GeSn7 (P-43m) by PBEsol → V/N 33 Å3/atom
monoclinic aluminum niobate, +1.5% equibiaxial strain in (100) by PET-OMAD-S (machine-learned potential) → V/N 12 Å3/atom
NaCuClBr (R3m) by MACE-MPA-0 (machine-learned potential) (remark: without LO-TO splitting) → highest optical phonon frequency at Γ 193 cm⁻¹
Au₂SnSe₃ (Imm2) by PBE (remark: doubtful: it includes the strain energy of another functional's geometry) → E_form -0.1 eV atom⁻¹
Sn₃SSeTe (P3m1) by PET-MAD-S 1.6 (machine-learned potential) → elastic tensor component C44 23.44 GPa, Poisson's ratio (Voigt–Reuss–Hill average) 0.271, polycrystalline longitudinal elastic wave velocity v_l 2.993 km/s, speed of sound (shear waves, polycrystal) 1.678 km/s, Debye characteristic temperature from elastic data 181.9 K
PdAgCuSb (P3m1) by PBEsol → ρ_0λ along c 11.96 10⁻¹⁶ Ω m²
zinc-blende mercury selenide, +3% equibiaxial strain in (001) by PBEsol → lowest optical-branch frequency at the BZ center (negative for an imaginary mode) 113.7 cm⁻¹
In4Te2SeS (P3m1), -3% biaxial strain in the (0001) plane by r2SCAN+D3(BJ) → lowest optical-branch frequency at the BZ center (negative for an imaginary mode) 16.07 cm⁻¹
ordered NaBa₁.₅Sr₁.₅ (R3m) by SevenNet-0 (machine-learned potential) → elastic tensor component C44 5.64 GPa
Nb₂Zr₂N₃ (I4/mmm), under uniaxial strain of +2.4% in the [110] direction by LDA (VWN) → D(E) averaged from about 0.2 eV below to about 0.2 eV above E_F 0.475 states/eV per atom
ordered In₀.₅Ga₀.₅Bi (R3m) by RPBE+D3 → D(E) averaged from about 0.2 eV below to about 0.2 eV above E_F 0.128 states/eV per atom
C₃Si₂ (R3m), -3% equibiaxial strain in (112̄0) by MACE-MPA-0 (machine-learned potential) → ΔE vs. the undeformed cell 27.48 meV/atom, mean in-plane stress σ_∥ (positive = tensile) -15.54 GPa
PbTiCSn (P3m1) by PBEsol → E_form 0.5 eV atom⁻¹
PtNi₃Si₄ (Pmc2₁), -1.5% equibiaxial strain in (001) by PBE → a-axis lattice constant 3.359 Å, b 11.36 Å, unit-cell parameter c 5.379 Å, ρ 7.826 g/cm3, average nearest-neighbor distance ⟨d_NN⟩ 2.309 Å, min. Pt–1NN distance 2.382 Å
alpha2-Ti₃Ga, +1.5% [112̄0]/[0001] shear strain by PBEsol → ΔE vs. the undeformed cell 0.664 meV/atom, shear stress τ 0.903 GPa
BaCaTi₂O₆ (P4/mmm), -1.6% equibiaxial strain in (110) by rigid-ion Morse (force field) → ΔE vs. the undeformed cell 7.089 meV/atom, mean in-plane stress σ_∥ (positive = tensile) -6.001 GPa
ordered Hg₀.₂₅Zn₀.₇₅Te (P3m1), -1.5% equibiaxial strain in (112̄0) by Stillinger-Weber (force field) → ΔE vs. the undeformed cell 3.273 meV/atom, mean in-plane stress σ_∥ (positive = tensile) -1.202 GPa
PbSi₂N₄ (Imma) by PBEsol → bulk elastic modulus 221 GPa
In2PAs (P-4m2), +1% uniaxial strain along [001] by GFN1-xTB (tight binding) (remark: without LO-TO splitting) → highest optical phonon frequency at Γ 325 cm⁻¹
B2 CuZr, under uniaxial strain of +0.8% in the [110] direction by MACE-MPA-0 (machine-learned potential) → ΔE vs. the undeformed cell 0.284 meV/atom, σ_uniaxial (tensile > 0) 0.652 GPa
ordered W₀.₅Mo₀.₅O₃ (P4mm) by LDA (remark: doubtful: it includes the strain energy of another functional's geometry) → E_form -2.3 eV atom⁻¹
Sn3GeO8 (R-3) by PBEsol (remark: doubtful: it includes the strain energy of another functional's geometry) → E_form -1.6 eV atom⁻¹
C1b MnPtSb by PBEsol → D(E) averaged from about 0.2 eV below to about 0.2 eV above E_F 0.263 states/eV per atom, Fermi velocity averaged over the Fermi surface 7.795 10⁵ m/s, spin polarisation in the vicinity of the Fermi level 84.74 %, largest atomic spin magnetic moment 3.796 μ_B; vs lab value: ordered moment 4.02 μB (half-Heusler, for Mn, spin moment only, XMCD sum rules)
ordered Nb₀.₇₅Ta₀.₂₅O₂ (C222), +1% equibiaxial strain in (100) by r²SCAN → ΔE vs. the undeformed cell 1.668 meV/atom, mean in-plane stress σ_∥ (positive = tensile) 2.471 GPa